With optB88-vdW//r²SCAN+rVV10, we obtain for the reaction BuCHCH2 → C6H11* + H* (by C-H scission; BuCHCH2 = 1-hexene) on bare W(110) (1.13 nm² cell) (remark: r2SCAN+rVV10 missed its lab check on barriers) a barrier height measured from the adsorbed state of 0.35 eV and an apparent barrier (transition state vs. separated reactants) of -1.61 eV.
With r²SCAN+rVV10, we obtain for the reaction Si2H6(g) + H* → Si2H5* + H2(g) (exchange with a surface group; the molecule's Si atom gives one of its own H atoms to the leaving group, and takes the surface's) at a surface Si atom that is rebonded to a step on hydrogen-terminated Si(001)-2×1 surface with SB steps in the rebonded configuration (surface supercell of 4.73 nm²) (remark: not checked against measurements) a ΔE‡ (from the adsorbed state) of 2.14 eV, an apparent activation energy (TS relative to the separated reactants) of 1.76 eV, a reverse barrier from the adsorbed products of 2.12 eV and an overall kinetic barrier for reaction and desorption (largest cumulative climb between any state and a later one) of 2.14 eV.